interstitial O near the interface of Si4O5N2 on Si(001), 0.1 Å into the amorphous Si4O5N2 from interface 1, bonded to 2 Si at charge 0, bonded to 2 Si at charge -2 | HSE06 (remark: one site in one model; one charge is only metastable; its rebonding leaves an atom further out short of a bond; this method missed its lab check) | transition level above valence band of amorphous Si4O5N2 (0/-2) 4.80 eV | transition level below conduction band of amorphous Si4O5N2 (0/-2) 1.20 eV